First-principles data

We ran r2SCAN+rVV10 on the (10-10) surface of AlN, capped with one NH2 per top-layer Al and one H per top-layer N, after uptake of 8.6 HCl per nm² (0.93 nm² surface cell) (remark: a rebuilt layer, which a real surface needn't reach; from a provisional projection) and found that its ⟨ICOHP⟩ of Cl–Al bonds, added Cl bound to 1 Al is -5.63 eV and its average Cl–Al ICOBI of added Cl atoms coordinated to 1 Al is 0.64.